Calculated properties

| Formula | Symmetry | Functional | Result |
|---|---|---|---|
| LiWF5 | C2/c | r2SCAN+U | hole mass parallel to the c-axis 31 mₑ |
| C16H14N2NiO5 | P-1 | r2SCAN+rVV10 | effective mass of holes at 4° to the b-axis 40 mₑ |
| orthorhombic BiAgOS | #54 | r²SCAN | hole mass parallel to the c-axis 0.34 mₑ; hole effective mass along [010] 1.5 mₑ; m_h* along a 1.9 mₑ |
| monoclinic Mg(ClO4)2·4H2O | #12 | r2SCAN+rVV10 | hole effective mass along [010] 4.3 mₑ; hole effective mass along a direction 7° from [10−1] 5.3 mₑ; hole effective mass along a direction 26° from [101] 16 mₑ |
| monoclinic CrLi4AsO6 | #5 | r2SCAN+U | m_h* along a 3.6 mₑ; m_h* (⊥ ab plane) 18 mₑ; hole effective mass along [010] 21 mₑ |
| Ac2(CN2)NI | Cmmm | r²SCAN | hole mass parallel to the c-axis 0.75 mₑ; hole effective mass along [010] 3.8 mₑ; m_h* along a 6.7 mₑ |
| monoclinic V2Sr5N6 | #15 | r²SCAN | hole effective mass along [010] 1.9 mₑ; m_h* (4° from c*) 3.2 mₑ; effective hole mass along a direction 4° from the a axis 5.5 mₑ |
| triclinic VHgO3 | #2 | r2SCAN+rVV10 | effective hole mass along a direction 5° from the a axis 0.44 mₑ; effective mass of holes at 6° to the b-axis 2.9 mₑ |
| Ba2WF8 | C2/m | r2SCAN+U | hole effective mass at 2° from the c axis 7.2 mₑ |
| tetragonal MgBa2S2Cl2 | #139 | r2SCAN+rVV10 | in-plane (ab) hole effective mass 0.62 mₑ |
| monoclinic Re2CuBa4O12 | #12 | r²SCAN | effective hole mass along a direction 2° from the a axis 5.0 mₑ; hole effective mass along [010] 16 mₑ |
| triclinic C11H16N2O2SiW | #2 | r2SCAN+rVV10 | effective hole mass along a direction 3° from the a axis 2.9 mₑ |